K2P3 (Fmmm) | r2SCAN+rVV10 | modulus of elasticity in shear 11 GPa | E 29 GPa
YMn3Co3P4 (P-6m2) | DFT-PBE | ρ_calc 6.90 g/cm³ | E_hull (compound itself excluded from the hull) 29 meV atom⁻¹ | atomisation energy per atom 4.87 eV/atom | total DOS at the Fermi energy 0.81 per eV per atom